Compound  Space group  Case  Theory  Surface formation energy [J m⁻²]
Ta₆AlSb  Pm3̄, cubic  (210) face  PBEsol  2.37